DFT results

Compound  System  Method  Result
gas-phase protolysis Rh(C2H4)2Cp + HI → Rh(C2H4)2I + CpH  -  ωB97X-D3(BJ)  activation entropy at 298 K and 1 bar (from separated reactants, singlet path) -153.8 J/(mol K); zero-point contribution to the activation enthalpy (from separated reactants, singlet path) 2.3 kJ/mol
gas-phase reaction between InF3 and CH3 yielding InF2 and CH3F by abstraction  -  ωB97X-D3(BJ)  activation entropy at 298 K and 1 bar (from separated reactants, doublet path) -100.9 J/(mol K); zero-point contribution to the activation enthalpy (from separated reactants, doublet path) 9.4 kJ/mol
gas-phase proton-transfer reaction Nb(CH3)3Cl2 + HCl → Nb(CH3)2Cl3 + CH4  -  ωB97X-D3(BJ)  activation entropy at 298 K and 1 bar (from separated reactants, singlet path) -150.8 J/(mol K); zero-point contribution to the activation enthalpy (from separated reactants, singlet path) 3.7 kJ/mol
the gas-phase ligand exchange Ni(CH2CHCH2)Cp + Zn(C2H5)2 → Ni(C2H5)Cp + Zn(CH2CHCH2)(C2H5)  -  ωB97X-D3(BJ)  activation entropy at 298 K and 1 bar (from separated reactants, singlet path) -207.8 J/(mol K); zero-point contribution to the activation enthalpy (from separated reactants, singlet path) 3.3 kJ/mol
gas-phase reaction MoOCl4 + SiF(OH)(OSiH3)2 → Mo(OSiF(OSiH3)2)(OH)Cl4  second reactant: a molecular model of a silanol beside a fluoride; surface modeled: silica  ωB97X-D3(BJ) (ωB97X-V for some structures)  activation entropy at 298 K and 1 bar (from separated reactants, singlet path) -208.6 J/(mol K); zero-point contribution to the activation enthalpy (from separated reactants, singlet path) -5.0 kJ/mol
gas-phase reaction Hf(CH3O)3Cp + cyclo[OSiH2OSiH2OSiH2] → Hf(OSiH2OSiH2OSiH2(cyclo[CHCHCHCHCH]))(CH3O)3  second reactant: a molecular model of a siloxane ring of three Si; surface modeled: silica  ωB97X-D3(BJ)  activation entropy at 298 K and 1 bar (from separated reactants, singlet path) -203.6 J/(mol K); zero-point contribution to the activation enthalpy (from separated reactants, singlet path) 2.2 kJ/mol
gas-phase reaction between SiH2Cl2 and SiCl3 yielding SiH2Cl and SiCl4 by abstraction  -  ωB97X-D3(BJ)  activation entropy at 298 K and 1 bar (from separated reactants, doublet path) -134.3 J/(mol K); zero-point contribution to the activation enthalpy (from separated reactants, doublet path) -3.4 kJ/mol
oxidative addition IrCl(CO)2(g) + HCl(g) → IrHCl2(CO)2(g)  -  ωB97X-D3(BJ)  activation entropy at 298 K and 1 bar (from separated reactants, singlet path) -148.5 J/(mol K); zero-point contribution to the activation enthalpy (from separated reactants, singlet path) 0.1 kJ/mol